DFT results

Task: estimate the r2SCAN meta-GGA result for tetragonal RbGa3 intermetallic (I-4m2).
Answer: maximum thickness-shear-mode (TSM) coupling coefficient k² 0.2 %, maximum effective transverse piezoelectric coefficient e31,f 0.15 C/m² and max. energy harvesting FoM 0.08 GPa

Task: estimate the r2SCAN+U result for trigonal silver nickel aluminum fluoride AgNiAlF6 (P-31c).
Answer: closest Al–F contact distance 1.82 Å, closest Ni–F contact distance 2.01 Å and closest Ag–F contact distance 2.47 Å

Task: estimate the r2SCAN + spin-orbit coupling result for valence-band holes in tetragonal SrBiS2F (P4/nmm) (remark: The undoped crystal's own electrons and holes change the coefficient by 10 μV/K or more up to 10¹⁸ per cm³ at 600 K and up to 10¹⁹ at 900 K, and the second set's often at heavier doping and lower temperature too. Those values, of which some even have their sign reversed, hang on the gap, and on giving electrons and holes the same relaxation time. r2SCAN usually makes a gap too narrow. HSE06 gives these bands a gap of 0.70 eV).
Answer: S at carrier concentration 1e+18 cm⁻³ and T = 900 K -90 μV K⁻¹, S at carrier concentration 1e+19 cm⁻³ and T = 900 K 154 μV K⁻¹, S at carrier concentration 1e+20 cm⁻³ and T = 900 K 215 μV K⁻¹ and S at carrier concentration 1e+21 cm⁻³ and T = 900 K 81 μV K⁻¹

Q: What does r2SCAN+rVV10 and r2SCAN give for tetragonal magnesium indium gallium selenide MgInGaSe4 (I-4) (remark: signs depend on the cell's orientation)?
A: The piezoelectric matrix element d14 (strain-charge form) is -7.0 pC/N, the piezoelectric matrix element d15 (strain-charge form) is 1.3 pC/N, the piezoelectric matrix element d31 (strain-charge form) is 0.8 pC/N and the piezoelectric matrix element d36 (strain-charge form) is -10.4 pC/N.

Task: estimate the r2SCAN meta-GGA result for tetragonal bismuth scandium telluride BiSc3Te2 (I4/mmm).
Answer: plasma frequency along the a axis 4.3 eV and plasma frequency ωp along c 4.3 eV

Task: estimate the r2SCAN meta-GGA result for monoclinic bismuth ruthenium oxide BiRuO4 (Pc) (temperature: 600 K).
Answer: a-axis phonon thermal conductivity κph 1.1 W m⁻¹ K⁻¹, κph ∥ b 1.4 W m⁻¹ K⁻¹ and c-axis lattice thermal conductivity 2.0 W m⁻¹ K⁻¹

Q: What does r2SCAN + spin-orbit coupling give for holes in Al2Ge2O7 (C2/c) (remark: The holes are so heavy that they may hop rather than move in bands, which the calculation assumes)?
A: The S at carrier concentration 1e+18 cm⁻³ and T = 600 K is 804 μV K⁻¹, the S at carrier concentration 1e+19 cm⁻³ and T = 600 K is 606 μV K⁻¹, the S at carrier concentration 1e+20 cm⁻³ and T = 600 K is 408 μV K⁻¹ and the S at carrier concentration 1e+21 cm⁻³ and T = 600 K is 214 μV K⁻¹.

Q: What does r2SCAN meta-GGA give for Hf3O3N2 (Cm)?
A: The vibrational contribution to the free energy at 50 K is 68 meV/atom, the vibrational contribution to the free energy at 100 K is 66 meV/atom, the vibrational contribution to the free energy at 200 K is 57 meV/atom, the vibrational contribution to the free energy at 298 K is 40 meV/atom, the vibrational contribution to the free energy at 600 K is -47 meV/atom and the vibrational contribution to the free energy at 1000 K is -218 meV/atom.

Task: estimate the r2SCAN + spin-orbit coupling result for valence-band holes in orthorhombic V2O5 (vanadium pentoxide) (Pnma).
Answer: S at carrier concentration 1e+18 cm⁻³ and T = 600 K 821 μV K⁻¹, S at carrier concentration 1e+19 cm⁻³ and T = 600 K 622 μV K⁻¹, S at carrier concentration 1e+20 cm⁻³ and T = 600 K 424 μV K⁻¹ and S at carrier concentration 1e+21 cm⁻³ and T = 600 K 229 μV K⁻¹

Task: estimate the r2SCAN meta-GGA result for hexagonal SrCoOSe (P63mc).
Answer: phonon cutoff frequency 640 cm^-1, centroid of the phonon DOS 210 cm^-1, ΘD from the first moment of the phonon DOS 403 K, widest gap in the phonon density of states 162 cm^-1, zero-point energy (ZPE) 39.1 meV/atom and specific heat capacity at constant volume cV (T = 298 K) 0.371 kJ/(kg K)

Task: estimate the HSE06 + spin-orbit coupling result for electrons in CdMoTeO6 (P-421m).
Answer: S at carrier concentration 1e+18 cm⁻³ and T = 600 K -762 μV K⁻¹, S at carrier concentration 1e+19 cm⁻³ and T = 600 K -564 μV K⁻¹, S at carrier concentration 1e+20 cm⁻³ and T = 600 K -366 μV K⁻¹ and S at carrier concentration 1e+21 cm⁻³ and T = 600 K -170 μV K⁻¹

Task: estimate the r2SCAN+rVV10 result for monoclinic Ag2HgGeSe2S2 (C2) (remark: without LO-TO splitting).
Answer: highest phonon wavenumber at q = 0 (without LO–TO splitting) 376 cm^-1

Task: estimate the r2SCAN meta-GGA result for tetragonal chromium boride Cr5B3 (I4/mcm).
Answer: one-dimensional r.m.s. amplitude of vibration of chromium atoms at 298 K 0.051 Å and one-dimensional r.m.s. amplitude of vibration of boron atoms at 298 K 0.062 Å

Q: What does r2SCAN+U give for γ-Na2UF6?
A: The u_rms(Na) along a at 298 K is 0.143 Å, the rms vibrational amplitude of Na in the b direction at 298 K is 0.127 Å, the Na c-axis RMS displacement at 298 K is 0.114 Å, the u_rms(U) along a at 298 K is 0.070 Å, the rms vibrational amplitude of U in the b direction at 298 K is 0.090 Å and the U c-axis RMS displacement at 298 K is 0.084 Å.

Task: estimate the r2SCAN meta-GGA result for Ba(XeF2)5(AsF6)2 (Fmmm).
Answer: static dielectric constant κ 5.7

Task: estimate the r2SCAN meta-GGA result for Bi2ScInO6 (R3).
Answer: mean phonon frequency ⟨ω⟩ for Bi atoms 99 cm^-1, mean phonon frequency ⟨ω⟩ for Sc atoms 283 cm^-1, mean phonon frequency ⟨ω⟩ for In atoms 177 cm^-1 and mean phonon frequency ⟨ω⟩ for O atoms 374 cm^-1

Task: estimate the r2SCAN + spin-orbit coupling result for conduction electrons in triclinic Ba2V2O7 (barium pyrovanadate) (P-1) (remark: The electrons are so heavy that they may hop rather than move in bands, which the calculation assumes).
Answer: S at carrier concentration 1e+18 cm⁻³ and T = 900 K -836 μV K⁻¹, S at carrier concentration 1e+19 cm⁻³ and T = 900 K -638 μV K⁻¹, S at carrier concentration 1e+20 cm⁻³ and T = 900 K -440 μV K⁻¹ and S at carrier concentration 1e+21 cm⁻³ and T = 900 K -245 μV K⁻¹

Q: What does r2SCAN+U give for rhombohedral BaMn(SeO4)2 (R-3) (temperature: 600 K)?
A: The a-axis phonon thermal conductivity κph is 1.2 W m⁻¹ K⁻¹, the κph ∥ b is 1.2 W m⁻¹ K⁻¹ and the c-axis lattice thermal conductivity is 0.98 W m⁻¹ K⁻¹.

Q: What does HSE06 + spin-orbit coupling give for electrons in rhombohedral Bi (R-3m)?
A: The peak thermoelectric power factor per relaxation time at 300 K is 15 ×10¹⁰ W/(m K² s), the peak thermoelectric power factor per relaxation time at 600 K is 76 ×10¹⁰ W/(m K² s) and the peak thermoelectric power factor per relaxation time at 900 K is 170 ×10¹⁰ W/(m K² s).

Q: What does r2SCAN+rVV10 give for monoclinic CrO2F2 (chromyl fluoride) (P21/c)?
A: The dν/dP of the highest-wavenumber mode is 0.6 cm-1/GPa, the mode Grüneisen parameter γ of the highest optical phonon is 0.01, the lowest mode gamma of vibrations at 50 cm-1 or higher is -0.24 and the bulk modulus of elasticity is 19 GPa.

Q: What does r2SCAN+U give for tetragonal magnesium cobalt vanadium oxide Mg14CoVO16 (P4/mmm) (temperature: 600 K)?
A: The frequency ω at which the normalized cumulative κL of 100 nm grains reaches 50% is 161 cm^-1 and the frequency ω at which the normalized cumulative κL of 100 nm grains reaches 90% is 382 cm^-1.

Q: What does r2SCAN + spin-orbit coupling give for holes in Sr2AlSiP (P21/m) (remark: The undoped crystal's own electrons and holes change the coefficient by 10 μV/K or more up to 10¹⁸ per cm³ at 600 K and up to 10¹⁹ at 900 K, and the second set's often at heavier doping and lower temperature too. Those values hang on the gap, and on giving electrons and holes the same relaxation time. r2SCAN usually makes a gap too narrow. HSE06 gives these bands a gap of 0.73 eV)?
A: The peak thermoelectric power factor per relaxation time at 300 K is 5.9 ×10¹⁰ W/(m K² s), the peak thermoelectric power factor per relaxation time at 600 K is 16 ×10¹⁰ W/(m K² s) and the peak thermoelectric power factor per relaxation time at 900 K is 23 ×10¹⁰ W/(m K² s).

Task: estimate the HSE06 + spin-orbit coupling result for electrons in Ag2HgSnSe4 (Pmn21).
Answer: S at carrier concentration 1e+18 cm⁻³ and T = 300 K -154 μV K⁻¹ and S at carrier concentration 1e+19 cm⁻³ and T = 300 K -58 μV K⁻¹

Task: estimate the r2SCAN meta-GGA result for orthorhombic CoB (cobalt monoboride) (Pnma).
Answer: centroid of the phonon DOS 418 cm^-1, ΘD from the first moment of the phonon DOS 801 K, widest gap in the phonon density of states 108 cm^-1, zero-point energy (ZPE) 77.7 meV/atom and specific heat capacity at constant volume cV (T = 298 K) 0.507 kJ/(kg K)
As measured, it has a Debye temperature of 696 K (calorimetric, low-temperature specific heat).